First-principles data

formula, case, method, remark, out-of-plane electric field in the film (negative if it opposes the polarization) [MV/cm]
wurtzite GaN(0001) thin-film capacitor with its top and bottom Pt(111) electrodes shorted together, "8 cation planes thick, fcc Pt strained to fit the film, abrupt single-domain model", r²SCAN+rVV10, not checked against measurements, 0.6
a shorted capacitor of wurtzite AlN (0001) between Ir(110) electrodes, "8 cation planes thick, fcc Ir strained to fit the film, abrupt single-domain model", LDA on r²SCAN+rVV10 geometries, not checked against measurements, -2.8